Computed values

crystal	space group	case	functional	r²SCAN adsorption energy of F [eV]
Au4 C3 Ti4	P-3m1	(0001) slab	r2SCAN	0.76
Ni2GeTe	P3m1	(0001) surface, slab: large	r2SCAN	0.74
Rh1 Ru3	Amm2	(1 0 0) slab	r2SCAN	-0.40
Al5 Ti3	Pmmm	-	r2SCAN	-1.85
Ni1 Te14 Zr7	P3	(0001) slab	r2SCAN	0.13
Be1 Ge5 Sb2 Ti4	Amm2	(0 0 1) slab, slab: large	r2SCAN	-0.35
Ni3 Sb1	Cmcm	(0 1 0) slab, slab: large	r2SCAN	0.11
Mn1 N2 Ti1	P2/c	(1 0 -1) slab, slab: large	r2SCAN	-1.15
L12 Ni3Ge	-	(1 1 1) slab, slab: large	r2SCAN	-0.53
Te1 Zr3	I-4	(1 1 0) slab	r2SCAN	-2.22
NiPt2	P63/mmc	(0001) surface, slab: large	r2SCAN	1.10
B20 CoSi	-	-	r2SCAN	-1.20